Simulation summary

When tungsten ditelluride (WTe2) in Pa-3 is calculated with LDA (remark: doubtful: it includes the strain energy of another functional's geometry), the energy relative to the Pmn21 structure is 480.4 meV/atom.

When RuNiGe2 in P2_1/m (+2.4% equibiaxial strain in (001), other strain components zero) is calculated with PBE, the density of states within about 0.2 eV of the Fermi level is 0.433 states/eV per atom.

When NbWS2Se2 in P3m1 ((0001) in-plane biaxial strain of -0.8%) is calculated with GFN1-xTB (tight binding), the volume is 17.1 Å³/atom.

We ran rev-vdW-DF2 on CoAgTe4 in P2/m (+0.75% biaxial strain in the (001) plane) and found that its lattice constant a is 5.244 Å, its lattice constant b is 3.953 Å, its lattice constant c is 7.265 Å, its density is 7.474 g/cm³, its mean distance to the nearest neighbour is 2.602 Å and its shortest distance from Co to its first shell of neighbours is 2.543 Å.

When ZrHfInC in P-6m2 is calculated with PET-OMat-S (machine-learned potential), the volume is 18.1 Å³/atom.

We ran r2SCAN on Bi2Se in P-3m1 ((10-10) in-plane biaxial strain of +3%) and found that its volume is 32.8 Å³/atom.

We ran PBEsol on FePtNi2 in C2/m (remark: doubtful: it includes the strain energy of another functional's geometry) and found that its formation energy is -0.05 eV/atom.

We ran GFN1-xTB (tight binding) on W3MoS3Se5 in P3m1 ((0001) in-plane biaxial strain of -2.4%) (remark: doubtful) and found that its hole mass (harmonic mean over directions) is 2.143 m_e.

When In4AlGaAs2Sb4 in Cm ((010) in-plane biaxial strain of +1%) is calculated with PBEsol, the energy relative to the unstrained cell is 1.769 meV/atom and the mean in-plane stress, positive in tension is 0.939 GPa.

When full-Heusler CrCo2Si is calculated with r2SCAN, the density of states within about 0.2 eV of the Fermi level is 0.475 states/eV per atom, the mean Fermi velocity is 2.415 10⁵ m/s, the spin polarisation near the Fermi level is 99.95 % and the largest spin moment on one atom is 2.182 μB.

When TaNbSe5 in Pm is calculated with MACE-MPA-0 (machine-learned potential), the volume is 28.3 Å³/atom.

We ran PBEsol on NaAsSeTe in R3m (lattice parameters set to NaSbSeTe values) and found that its mean distance to the nearest neighbour is 2.895 Å and its mean distance from the As site to its 6 nearest neighbours is 2.861 Å.

When GeZn3O4 in P4/mmm is calculated with PBEsol, the density of states within about 0.2 eV of the Fermi level is 0.066 states/eV per atom.

We ran PBE on Fe4CoPtNi4 in Pm ((001) in-plane biaxial strain of +4.5%) and found that its magnetic moment is 1.58 μB/atom.

When Ti2TaNbO8 in C2/m is calculated with MACE-MPA-0 (machine-learned potential) (remark: without LO-TO splitting), the highest zone-center phonon is 611 cm-1.

When Pb3WO5BrCl in Cmcm is calculated with PET-OMat-S (machine-learned potential), the volume is 19.9 Å³/atom.